First-principles data

1. CoCuPd8 (#65): DFT-r2SCAN computed electronic band gap 0.00 eV
2. BaAu4ZnIn (I-4m2): DFT-PBEsol compression modulus 88 GPa
3. YScZnIn (#216): DFT-PBEsol θ_D from the mean sound velocity 288.3 K
4. Cu2NiSiO4 (P2/m), -0.8% uniaxial strain along [001]: DFT-r2SCAN minimum optical phonon frequency ω_min at the Γ point (imaginary modes negative) 89.07 cm⁻¹
5. HfV3N4 (#25), at the lattice parameters of HfNb3N4: MS0 computed electronic band gap 0.00 eV
6. CsRbV2N4 (#216): DFT-r2SCAN length of lattice vector a 8.277 Å, mass per unit volume 4.407 g/cc, ⟨d_NN⟩ 2.201 Å
7. Ga7N2P4As (#160): MACE-MPA-0 (machine-learned potential) atomic volume 18.6 Å3/atom
8. Sc2SnP (#63), at the lattice parameters of Sc2GaP: DFT-r2SCAN ⟨d_NN⟩ 2.564 Å, average of the 9 shortest interatomic distances from the Sn site 2.896 Å
9. SrMoF6 (P312), +1.6% biaxial strain in the (11-20) plane: HLE17 magnetic moment 0.25 μB per atom
10. Sn9Si (#160): PET-OMat-S (machine-learned potential) formation energy from the elements 0.06 eV per atom
11. SrAg2S2 (#164): PET-OMat-S (machine-learned potential) compression modulus 56 GPa
12. In2Ga2AsP2Sb (P2): r2SCAN+rVV10 (remark: doubtful: it includes the strain energy of another functional's geometry) formation energy referenced to the Cmm2 phases of In2Ga2P3Sb and In2Ga2As3Sb 2.602 meV/atom